Computed values

* HfZrNi2Cu2Al2 [No. 156], 1:1 superlattice: r2SCAN+rVV10 density of states N(E) averaged over approximately EF ± 0.4 eV 0.453 states/eV per atom
* FeCoNi2 [P4/mmm]: WC total magnetic moment per atom 1.40 μB/atom
* Pd2AlCu [No. 51], 2:2 superlattice: SevenNet-0 (machine-learned potential) isotropic shear modulus μ (Hill approximation) 27.53 GPa, Young's modulus E in the Hill approximation 78.05 GPa, Poisson's ratio (Voigt–Reuss–Hill average) 0.417, polycrystalline longitudinal sound velocity 4.652 km/s, speed of sound (shear waves, polycrystal) 1.751 km/s, elastic Debye temperature θD 245.3 K
* ZrScCu2Si2 [Pmn21], 2 + 2 superlattice: PET-OMat-S (machine-learned potential) B0 128 GPa
* NbCuNi [No. 28], 2:2 superlattice: GGA-PBEsol average volume per atom 12.9 Å^3/atom
* Rh3Sn [No. 221]: GGA-PBEsol density of states N(E) averaged over approximately EF ± 0.4 eV 1.115 states/eV per atom
* BaSrLa2N2O2 [R3m], 1 + 1 superlattice: GGA-PBEsol electron effective mass m* 0.67 mₑ
* Hf3Ti3Al2 [P21/m], 2 + 2 superlattice: GGA-PBEsol density of states N(E) averaged over approximately EF ± 0.4 eV 0.938 states/eV per atom
* Ti2AgAu [P2/m], 2 + 2 superlattice: HISS calculated bandgap energy 0.00 eV
* TiRh4Zn2Al [P4/mmm]: WC density of states N(E) averaged over approximately EF ± 0.4 eV 0.251 states/eV per atom
* SrAgBiS3 [No. 11]: DFT-LDA (remark: doubtful) hole effective mass (harmonic mean over directions) 1.238 mₑ
* NdGa2Sb [No. 123]: r²SCAN ΔHf -0.56 eV/atom
* Nb4Te4SeS [Cm], 1 + 1 superlattice: r²SCAN ΔHf -0.73 eV/atom
* MnCdSe2 [P-6m2], 4 + 4 superlattice: GGA-PBEsol (remark: not the ground state) density of states N(E) averaged over approximately EF ± 0.4 eV 0.421 states/eV per atom, spin polarization P close to the Fermi level -3.91 %, highest spin magnetic moment among all atomic sites 3.892 μ_B
* TiAl2 [No. 65]: HSE calculated bandgap energy 0.00 eV
* NiSnBiSb [No. 6], 1:1 superlattice: r²SCAN density of states N(E) averaged over approximately EF ± 0.4 eV 0.577 states/eV per atom
* SrCuGaN [No. 129]: HSE average volume per atom 17.4 Å^3/atom
* Ta5Nb5Mn2 [No. 47], 1:1 superlattice: r²SCAN density of states N(E) averaged over approximately EF ± 0.4 eV 0.985 states/eV per atom
* Hf3N [No. 167]: r²SCAN density of states N(E) averaged over approximately EF ± 0.4 eV 0.597 states/eV per atom
* MgCu2SnSe4 [P-42m]: GGA-PBEsol average volume per atom 23.6 Å^3/atom
* NbMoNi6 [No. 164], 2:2 superlattice: r2SCAN+rVV10 (remark: doubtful: it includes the strain energy of another functional's geometry) ΔHf -0.12 eV/atom
* dichromium carbide (Cr2C) [No. 140]: SevenNet-0 (machine-learned potential) average volume per atom 8.7 Å^3/atom
* In4Sb [P-3m1]: MACE-MPA-0 (machine-learned potential) average volume per atom 27.6 Å^3/atom
* CaCuBi [No. 216]: RPA@r2SCAN ΔHf -0.56 eV/atom